AuCu2Ag (space group P4/mmm) was studied in PBEsol (remark: doubtful: the cell and its end members may not have kept one structure), where its energy of mixing ΔE_mix (reference states: AuCu3 and AuAg3, both in space group Pm-3m) equals 49.42 meV atom⁻¹.

Within EAM (force field), AuCuAg2 (space group P4/mmm) (remark: doubtful: the cell and its end members may not have kept one structure) is found to have an energy of mixing ΔE_mix (reference states: AuCu3 and AuAg3, both in space group Pm-3m) of 20.81 meV atom⁻¹.